DFT results

Q: What does r2SCAN+rVV10 give for La4GeSe3 (space group Pm-3m)?
A: The atomic volume is 28.7 Å³ per atom.

Q: What does r2SCAN+rVV10 give for Sc5W3IrHg (space group R3m)?
A: The atomic volume is 18.3 Å³ per atom.

Task: estimate the r2SCAN result for the barium calcium tantalum nitride BaCaTaN3 (space group C2/c).
Answer: atomic volume 17.8 Å³ per atom

Task: estimate the r2SCAN result for the hafnium tin oxide HfSnO4 (space group Pc).
Answer: atomic volume 11.7 Å³ per atom